threefold-coordinated In atom (two As neighbors, one O neighbor, one dangling bond) near the Al$_2$O$_3$/In-terminated InAs(001) interface, 0.5 Å into the InAs from interface 2, the lower cation-terminated (001) face of InAs against Al2O3 / HISS (remark: one site in one model; one charge is only metastable; a nearby site is lower; a lower state of another sort isn't counted; the same calculation in HSE06 failed its lab check on Si and SiC) / transition level above valence band of InAs (+1/0): 1.22 eV
(101) surface of α-cristobalite SiO$_2$ with 4.9 Q³ silanols/nm², band of the O-H stretch of OH bonded to Hf (the highest in wavenumber of 3 such; one mode per cell) at the reacting site after the step O-Hf(C5H5)(OH)2* + H2O → O-Hf(OH)3* + CpH (earlier: HfCp(NMe2)3 binds at O-H and loses NMe2 as HNMe2, then H2O replaces the grafted group's NMe2 with OH, releasing HNMe2 (twice)), 1.6 nm² cell / PBEsol (remark: not checked against measurements; the product may have lower forms; rough, from few k-points) / infrared intensity (per cell, summed over both in-plane directions): 170 km/mol